First-principles data

We ran r2SCAN+D3(BJ)-ATM on CsAuBr6 [R-3] (remark: doubtful) and found that its static dielectric constant is 8.7.
When BeZnTe2 [P-4m2] is calculated with PBEsol, the lowest optical phonon at the zone centre (negative if imaginary) is 71.64 cm⁻¹, the mean electronic relative permittivity is 8.315 and the long-wavelength refractive index (mean over directions) is 2.884.
We ran r2SCAN on Mg2YAg3 [P4/mmm] (remark: doubtful) and found that its phonon-limited resistivity at 300 K is 10.7 μΩ cm.
We ran MACE-MPA-0 (machine-learned potential) on BaSrCdB2O6 [Cm] and found that its volume is 13.6 Å³/atom.
When CsVTe3 [C2221] is calculated with MACE-MPA-0 (machine-learned potential) (remark: doubtful: it relaxed to a cell whose proportions differ from the given one's by over 8%; without LO-TO splitting), the highest zone-center phonon frequency is 227 cm-1.
We ran r2SCAN on HgGa4P4Se [R3m] and found that its lowest optical phonon at the zone centre (negative if imaginary) is 23.71 cm⁻¹.
When In2Te [R-3m] is calculated with LDA, the density of states within about 0.2 eV of the Fermi level is 0.361 states/eV per atom.
We ran HSE06 on MgIn2O4 [Cmcm] and found that its theoretical band gap is 2.97 eV.